{"formula": "Ti5Pt3", "sg": "P63/mcm", "case": "neutral Pt-on-Ti antisite (15-fold site), 32-atom cell, Ti-rich", "xc": "PET-OMAD-S (machine-learned potential)", "ΔEf [eV]": 2.01}
{"formula": "NaLiZnTe2", "sg": "P3m1", "case": "(11-20) surface, 11.0 Å film", "xc": "optB88-vdW", "conduction band minimum below the vacuum level [eV]": 3.54}
{"formula": "ordered Hg0.5Zn0.5S0.5Se0.5", "sg": "Pm", "case": "(010) facet, film 10.1 angstroms in thickness", "xc": "vdW-DF2", "conduction band minimum below the vacuum level [eV]": 4.93}
{"formula": "Ir2LaGeP", "sg": "P4/nmm", "case": "(100) facet, film 4.1 angstroms in thickness", "xc": "DFT (PBEsol)", "remark": "doubtful", "density of states N(E) averaged over approximately EF ± 0.2 eV [states/eV per atom]": 0.692}
{"formula": "Al2SrBa2As4", "sg": "P-1", "case": "neutral point defect Va_Ba, 36-site supercell", "xc": "r2SCAN meta-GGA", "largest atomic shift in the host crystal [Å]": 0.229}
{"formula": "ordered Cd0.25Zn0.75Se0.5Te0.5", "sg": "R3m", "case": "(11-20) facet, film 8.4 angstroms in thickness", "xc": "HSE06 hybrid DFT", "theoretical VBM–CBM gap [eV]": 2.48}
{"formula": "CuInTe2", "sg": "R3m", "case": "neutral Te-on-In antisite, 28-atom cell", "xc": "DFT (PBEsol)", "density of states N(E) averaged over approximately EF ± 0.4 eV [states/eV per atom]": 0.267}
{"formula": "U2SbN2", "sg": "I4/mmm", "xc": "HISS", "theoretical VBM–CBM gap [eV]": 0.00}
{"formula": "AlInS2Se", "sg": "Cmc2_1", "case": "sheet, 1-layer-thick film", "xc": "DFT-LDA", "VBM depth below vacuum [eV]": 6.74}
{"formula": "HgZnTe2", "sg": "I-42d", "case": "(110) surface, 8.9 Å film", "xc": "r2SCAN+rVV10", "surface energy [J m⁻²]": 0.34}
{"formula": "Sc2BiSbO8", "sg": "Cmmm", "xc": "LAK", "hole effective mass (harmonic mean over directions) [m_0]": 1.729}
{"formula": "In2Pd", "sg": "Fm-3m", "case": "(111) facet, film 18.3 angstroms in thickness", "xc": "HSE06 hybrid DFT", "WF [eV]": 3.99}
{"formula": "chalcopyrite AlAgS2", "sg": "I-42d", "case": "neutral point defect Va_Al, vs. pure elements, 40 atoms/cell", "xc": "r2SCAN+D4", "ΔEf [eV]": 6.44}
{"formula": "Ga4RhIr2", "sg": "I4/mmm", "case": "neutral point defect H_i, 28-site supercell", "xc": "r2SCAN+SOC", "density of states N(E) averaged over approximately EF ± 0.4 eV [states/eV per atom]": 0.387}
{"formula": "Sn3As2Se6", "sg": "P-3", "case": "point defect Sb_Sn (6-fold site), 1 out of 9", "xc": "DFT (PBEsol)", "energy of substitution [eV]": 0.93}
{"formula": "InPtRh2", "sg": "I4/mmm", "case": "neutral point defect In_Pt, 32-site supercell", "xc": "DFT (PBEsol)", "density of states N(E) averaged over approximately EF ± 0.4 eV [states/eV per atom]": 0.961}
{"formula": "Zr4NS", "case": "(110) film, film thickness ca. 8 Å, Miller indices {100} referred to the underlying tetragonal lattice", "xc": "r2SCAN meta-GGA", "WF [eV]": 3.06}
{"formula": "HfZrCN", "sg": "P4mm", "case": "neutral Hf vacancy (next to 4 C and 2 N), 48-atom cell, from the pure elements", "xc": "rev-vdW-DF2", "remark": "doubtful: it includes the strain energy of another functional's geometry", "ΔEf [eV]": 6.40}
{"formula": "ordered Cs0.5Rb0.5NaSe0.75S0.25", "sg": "I4mm", "xc": "r2SCAN meta-GGA", "average volume per atom [Å³/atom]": 31.6}
{"formula": "Ni3AgCu2Sn2", "sg": "Pm", "xc": "WC", "density of states N(E) averaged over approximately EF ± 0.4 eV [states/eV per atom]": 0.529}
{"formula": "AlCrF6", "sg": "R-3", "xc": "HLE16", "net spin moment [Bohr magnetons per atom]": 0.38}
{"formula": "β-W-type InNb3", "case": "point defect Ir_In, 1 out of 8", "xc": "DFT (PBEsol)", "density of states N(E) averaged over approximately EF ± 0.4 eV [states/eV per atom]": 1.175}
{"formula": "AgPt3", "sg": "I4/mmm", "case": "point defect Zn_Ag, 1 out of 8", "xc": "BEEF-vdW", "density of states N(E) averaged over approximately EF ± 0.4 eV [states/eV per atom]": 1.109}
{"formula": "LiZn2GaO4", "sg": "I-42m", "case": "neutral Li vacancy, 32-atom cell, from the pure elements", "xc": "r2SCAN+D3(BJ)", "ΔEf [eV]": 5.49}